Simulation summary

- HfO2 (Pca21), Al on Hf's site next to Ta on Hf's site, charge +1, spin 1/2, about C1 symmetry, nucleus: O with 1 Al at 1.96 Å and 2 Hf at 2.04 to 2.17 Å, 2.4 Å from the atom with the most spin: r²SCAN on HSE06 geometries (remark: the electron may be partly the host's own; in a test radical the isotropic part was over 25% off the all-electron value) isotropic ¹⁷O HFCC -38.0 MHz, uniaxial hyperfine constant b of the oxygen-17 nucleus (A∥ = a + 2b) -30.4 MHz
- theta-aluminium oxide (C2/m, #12), F_O–F_O, charge -1, spin 1/2, on the O site with 3 Al at a mean 1.83 Å and the O site with 3 Al at a mean 1.79 Å, about C1 symmetry, nucleus: O with 3 Al at 1.79 to 1.84 Å, 3.36 Å from the atom with the most spin: DD-PBE0 on HSE06 geometries isotropic ¹⁷O HFCC -48.7 MHz, uniaxial hyperfine constant b of the oxygen-17 nucleus (A∥ = a + 2b) -4.13 MHz, quadrupolar coupling constant χ of oxygen-17 2.73 MHz, Voronoi spin population of the atom 0.035 electrons